First-principles data

According to DFT-HSE06, the Au-C pair (Au$_{Si}$–C$_{Si}$) in diamond cubic Si [Fd$\bar{3}$m, No. 227] (charge -1, spin 1, about C3v symmetry, nucleus: Si with 4 Si at 2.36 Å, 7.69 Å from the atom with the most spin, mean of 6 alike) has a spin-up minus spin-down electron count in the atom's Voronoi cell of 0.014 electrons, an atomic s spin population ρ$_{s}$ (PAW sphere) of 0.001 electrons and a N$_{p}$↑ − N$_{p}$↓ in the atom's PAW sphere of 0.005 electrons.